First-principles data

amorphous In-Ga-Zn oxide (In:Ga:Zn = 2:3:1), In atom (bonded to 5 O; 2.99 Å from the defect) at an O vacancy holding one H (charge +1; as H on metal; the missing O was bonded to 2 Ga and 1 Zn; nearest metals Ga at 1.7 Å, Ga at 1.7 Å, Zn at 2.6 Å, Ga at 3.5 Å and Zn at 3.5 Å)
functional: LAK on r2SCAN geometries
remark: such values missed their lab check, which had only other elements; a learned potential made the glass; includes a lasting rearrangement of the glass
nuclear quadrupole interaction constant C_Q(¹¹⁵In): 101 MHz

single Hf adatom on a free-standing pristine 1T-PtS<sub>2</sub> monolayer
functional: r2SCAN+rVV10
remark: this method missed its lab check; at its deepest site the atom has taken the place of one Pt, which it pushed off
binding energy at the most stable site, relative to the free atom (positive = bound): 8.40 eV
adsorption energy at the most stable site relative to bulk Hf, negative if more stable than the bulk: -1.72 eV

amorphous Ga-Zn oxide (Ga:Zn = 2:1), H atom (neighbours Ga at 1.58 Å (which has 4 O), Zn at 1.90 Å (3 O); nearest O at 2.49 and 2.65 Å) at interstitial H (charge -1; as H on metal; nearest metals Ga at 1.6 Å, Zn at 1.9 Å, Ga at 3.0 Å, Ga at 3.3 Å and Ga at 3.6 Å)
functional: HSE06 on r2SCAN geometries
remark: such values missed their lab check, which had only other elements; a learned potential made the glass; usually not the lowest form at this charge; includes a lasting rearrangement of the glass
²H NMR quadrupolar coupling parameter C_Q: 0.064 MHz
quadrupole asymmetry parameter η: 0.44

cubic diamond (C), Be-vacancy complex (VC–BeC), net magnetization 2 μB (q = -2), 1 μB (q = -3)
functional: HISS + one-dimensional multiphonon theory with HSE06 coupling
remark: an unsure charge correction; from an extrapolated curve; the repulsion is overstated; such values missed their lab check badly, and real capture can be far faster
direct multiphonon electron capture cross-section at 300 K, charge state -2: 4e-23 cm²